| Crystal | Symmetry | Case | lab value | Method | Remark | Energy of formation [eV/atom] |
|---|---|---|---|---|---|---|
| cubic Na$_{3}$SbSe$_{4}$ | - | - | - | PET-OMat-S (machine-learned potential) | - | -0.73 |
| Al$_{2}$AsIn$_{6}$P$_{7}$ | #156 | - | - | r2SCAN+rVV10 | doubtful: it includes the strain energy of another functional's geometry | -0.41 |
| Bi2MnAlO6 | R3 | - | - | LAK | doubtful: it includes the strain energy of another functional's geometry | -1.98 |
| alpha-cristobalite GeO$_{2}$ | - | - | GeO2 (phase not stated): formation enthalpy -128.6 kcal/mol (298 K) | DFT (PBEsol) | - | -1.70 |
| TiRu3O8 | P2/m | - | - | MACE-MPA-0 (machine-learned potential) | - | -1.61 |
| orthorhombic H$_{2}$O$_{4}$PRb | #43 | - | H2O4PRb (I-42d): formation enthalpy -1569.7 kJ/mol (298 K) | MACE-MPA-0 (machine-learned potential) | - | -2.01 |
| B$_{2}$NSb | #115 | - | - | DFT (PBE) | - | 0.66 |
| 6H-SiC | P63mc | started as P63mc (form 1) | formation enthalpy -65.2 kJ/mol, or -0.338 eV/atom (6H, 298 K) | DFT-LDA | doubtful: it includes the strain energy of another functional's geometry | -0.30 |
| CuIr$_{2}$Ni | #139 | - | - | SCAN | - | 0.15 |
| CuFeMn$_{2}$Sb$_{2}$ | #160 | - | - | SCAN | doubtful: it includes the strain energy of another functional's geometry | -0.04 |
| NiAl4 | R-3m | - | - | MACE-MPA-0 (machine-learned potential) | - | -0.18 |
| CrInO$_{3}$ | #161 | - | - | DFT (PBE) | - | -1.71 |